{"compound": "porous OSG (SiCOH) network of composition Si27C18O45H54 with three Si atoms for every two methyl groups", "system": "reaction Si-O + H2O → Si-OH + H-O of one molecule with one Si-O bond, at one 1.61 Å bond picked for a low transition state, with the attacked Si bonded to 4 O, and the leaving O to 2 Si at an angle of 148° to the bond, in the product", "method": "r²SCAN+rVV10", "remark": "the glass is a bond-switching model", "Bader atomic charge Q of the attacked silicon centre [e]": 3.26, "partial charge (Bader) on the leaving O [e]": -1.50, "Bader charge q of the O from the incoming molecule [e]": -1.48, "net Bader charge on the transferring H [e]": 0.68}
{"compound": "monoclinic HfO2", "space_group": "#14", "system": "interstitial H adjacent to interstitial N (H_{i}–N_{i}), net spin 1 μB at charge +3 and 0 μB at charge +2, in a metastable form at charge +2", "method": "DFT-r2SCAN", "remark": "the pair isn't bound at some charges; such values missed their lab check", "effective harmonic phonon energy of the q = +3 potential energy curve in the +3/+2 configuration coordinate diagram [meV]": 29, "Franck–Condon energy EFC in final charge state +2, from the ground-state geometry of initial charge state +3 [eV]": 1.97, "Huang–Rhys factor for lattice relaxation after the charge-state change +3 → +2, evaluated in charge state +2": 40, "effective harmonic phonon energy of the q = +2 potential energy curve in the +3/+2 configuration coordinate diagram [meV]": 46, "spectral width of the emission at T = 0 K (e⁻ capture, initial q = +3) [eV]": 0.50}
{"compound": "gaseous RuCl3Br", "system": "name: bromotrichlororuthenium", "method": "B2GP-PLYP-D3(BJ)//ωB97X-D3(BJ)", "remark": "a ground state's spin is unsure", "S–T gap E_triplet − E_singlet (without ZPVE) [eV]": 0.32, "ΔEel (quintet − singlet) [eV]": 0.30}
{"compound": "reaction C2H4* + O* → CH2CH* + OH* on the Co(0001) surface", "method": "harmonic transition-state theory on optB88-vdW//rev-vdW-DF2", "remark": "the same calculation in rev-vdW-DF2 missed its lab check on barriers", "200 °C forward rate constant per site at unit coverages, log10(k/s⁻¹)": 1.1, "300 °C forward rate constant per site at unit coverages, log10(k/s⁻¹)": 3.1, "400 °C forward rate constant per site at unit coverages, log10(k/s⁻¹)": 4.6, "lg(k_rev/s⁻¹) at 300 °C, site-normalised, unit coverages": 5.9}
{"compound": "aqueous-phase Si–Br cleavage through HF attack on a Si(SiH3)3–Br cluster representing silicon after halogen etching", "system": "1 further explicit water, etchant at 1 mol/L, associative path", "method": "DLPNO-CCSD(T)/CBS//B3LYP-D4 plus ωB97M-V/SMD solvation", "remark": "this method missed its lab check; the change with temperature is unreliable; rough, as its top isn't a saddle", "base-10 logarithm of the per-bond Eyring rate in s⁻¹ at 80 °C and an etchant concentration of 1 mol L⁻¹": -2.4}
{"compound": "Ti(C2H5)Br3 adsorbed on Al-terminated γ-TiAl(110)", "method": "rev-vdW-DF2", "net charge of the adsorbed species by Bader analysis [e]": -1.65, "ΔWF on adsorption, 1.37 nm² per adsorbate [eV]": 0.18, "upper end of the adsorbate's harmonic vibrational spectrum [cm^-1]": 3003}
{"compound": "decomposition of surface-bound MoCl4 to surface-bound MoCl3 and Cl on Mo(110) with 23.2 coadsorbed B atoms per nm²", "system": "1.12 nm² cell", "method": "rev-vdW-DF2", "remark": "this method missed its lab check on clean surfaces' barriers; an adsorbed state may be short-lived; the barrier may be too low, as DFT didn't follow the whole path", "ETS − EIS, with the adsorbed reactant as initial state [eV]": 0.82}
{"compound": "gaseous GaEt2Cl", "system": "name: chlorodiethylgallium", "method": "B2GP-PLYP-D3(BJ)//ωB97X-D3(BJ)", "ionisation energy (vertical) [eV]": 9.38}
{"compound": "As(SH)(g) + e⁻ → As(g) + SH⁻(g)", "method": "PBE0-D3(BJ)//ωB97X-D3(BJ)", "remark": "not checked against measurements", "thermodynamic threshold (T = 0 K) [eV]": 0.40}
{"compound": "Ta(CH3)3Cl2 + AlH(CH3)2 → Ta(CH3)3Cl + AlH(CH3)2Cl reaction with all species adsorbed on Al-terminated Al3Ta(110)", "method": "optB88-vdW//rev-vdW-DF2", "remark": "this method puts whole depositions too far uphill; an adsorbed state has a lower form, perhaps behind a barrier", "ΔrE for separately adsorbed species [eV]": -1.61}
{"compound": "freestanding (110)-oriented monoclinic Hf0.5Zr0.5O2 (P21/c) thin film with a thickness of 8 cation layers", "system": "Hf and Zr in alternate planes, with 1 H2O taken up on each face per 38 Å² cell", "method": "r²SCAN+rVV10", "remark": "not checked against measurements; sensitive to the arrangement of H", "average bond distance in metal layer 7 counting from the face with the higher vacuum energy [Å]": 2.135, "average bond distance in metal layer 8 counting from the face with the higher vacuum energy [Å]": 2.090}
{"compound": "c-Si", "system": "substitutional Ge adjacent to interstitial Cu (Ge_{Si}–Cu_{i}), charge +1, atom: Ge with 4 Si at 2.39 to 2.44 Å and 1 Cu at 2.78 Å, part of the defect", "method": "r²SCAN ΔSCF", "remark": "such values missed their lab check; one k-point can split like atoms by about 0.3 eV", "Ge 2p core-level binding energy shift relative to substitutional Ge on the Si site in charge state 0 [eV]": 0.41, "initial-state contribution to the Ge 2p core-level shift relative to substitutional Ge on the Si site in charge state 0 [eV]": 0.44, "final-state contribution to the Ge 2p core-level shift relative to Ge on the Si site in charge state 0 [eV]": -0.03}
{"compound": "gas-phase reaction AlH(CH3)Cl → AlCl + CH4", "method": "CCSD(T)//PBE0-D3(BJ)", "remark": "the same calculation in ωB97M-V missed its lab check on main-group barriers", "single-step activation enthalpy at 298 K [kJ/mol]": 331.6}
{"compound": "extra Li atom in organosilicate glass (SiCOH) with one methyl group to three Si", "system": "charge +1, mean over cells", "method": "RPA on r²SCAN's orbitals", "remark": "not checked against measurements; the glass is a bond-switching model; from 1 of 3 cells", "Δ(migration barrier) vs r2SCAN, 10 Å from the lowest-energy site [eV]": 0.04}
{"compound": "gaseous GeCl2(NEt2)", "system": "name: dichloro(diethylamido)germanium", "method": "ωB97M-V//ωB97X-D3(BJ)", "remark": "spin-contaminated", "Cl 3p component of the MO emptied upon vertical ionization [%]": 29, "Ge 4p component of the MO emptied upon vertical ionization [%]": 28, "Ge 4s component of the MO emptied upon vertical ionization [%]": 27, "N 2p component of the MO emptied upon vertical ionization [%]": 9, "rms radius of the hole orbital for vertical ionization [Å]": 1.9}
{"compound": "reaction Mo((CH3)3CN)2(N(CH3)2)N* → Mo((CH3)3CN)2N* + N(CH3)2* on Mo/N-terminated β-Mo2N(001)", "method": "RPBE//rev-vdW-DF2", "remark": "the program warned about an electronic state", "ETS − EIS, with the adsorbed reactant as initial state [eV]": 0.57}
{"compound": "wurtzite InN", "system": "indium monovacancy (V_In), charge -3, no free-carrier scattering, 1e20 defects/cm³, averaged over directions", "method": "PBEsol (partly with r²SCAN force constants) + T-matrix and Boltzmann transport", "remark": "the same calculation in r2SCAN missed its lab check on dopants that give free carriers; the defect's scattering is probably a little low; the host's gap nearly or wholly closes in this functional; a lower structure may have been missed; this charge state may not be the stable one", "κL reduction at 300 K [%]": 72, "increase in thermal resistivity at 300 K [m K/kW]": 23}
{"compound": "the product complex of the gas-phase silylation Ni(acac)2 + SiH4 → Ni(SiH3)(acac) + Hacac", "system": "triplet; Hacac: acetylacetone (enol), acac: acetylacetonate", "method": "ωB97X-D3(BJ)", "distance between the H and O atoms that become bonded in the reaction [Å]": 1.00, "Mayer bond order of the H–O bond formed in the reaction": 0.90}
{"compound": "formation of the O2CH⁻ fragment ion from gas-phase In(O2CH)3⁻ by neutral loss of In(O2CH)2", "method": "ωB97M-V//ωB97X-D3(BJ)", "remark": "not checked against measurements", "dissociation energy D_0 [eV]": 1.98}
{"compound": "SiI3 adsorbed on Ru/Si-terminated CsCl-type RuSi(110)", "method": "rev-vdW-DF2", "closest I(ads)–Ru(surf) contact [Å]": 2.80, "closest Si(ads)–Ru(surf) contact [Å]": 2.32, "longest I-Si bond length in the adsorbate [Å]": 2.76}
{"compound": "a-Al2O3/a-InGaZnO4 interface with a nearby oxygen vacancy", "system": "2.0 Å into the amorphous Al2O3 from interface 1", "method": "DFT-r2SCAN", "remark": "one site in one model; shallow levels aren't counted; a lower structure may be missing", "thermodynamically stable charge state for all Fermi levels in the gap of amorphous InGaZnO4 [e]": 2}
{"compound": "the gas-phase dissociative electron attachment e⁻ + C4H2 → CHCCC⁻ + H", "system": "parent molecule: butadiyne", "method": "ωB97M-V//ωB97X-D3(BJ)", "remark": "not checked against measurements", "thermodynamic threshold (T = 0 K) [eV]": 2.07}
{"compound": "Ce-doped t-HfO2 (P42/nmc, 25% Ce on cation sites)", "system": "stress-free, one quasi-random Hf24Ce8O64 cell", "method": "DFT-PBEsol", "remark": "the same calculation in r2SCAN+rVV10 missed its lab check; the tetragonal cell is distorted, and is tetragonal only on average", "total energy difference with respect to the polar Pca2_1 polymorph [meV per formula unit]": 10.2}
{"compound": "H at an interstitial site in amorphous In-Zn oxide (In:Zn = 1:5 at. ratio)", "system": "mean over samples", "method": "DFT-HSE06", "remark": "a learned potential made the glass; not checked against measurements; the RPA puts such levels lower in energy; some of its traps are shallow in r2SCAN, and may ionise in a larger cell", "(+1/-1) charge transition level below the conduction band minimum, between the most stable site of each charge state [eV]": -0.78}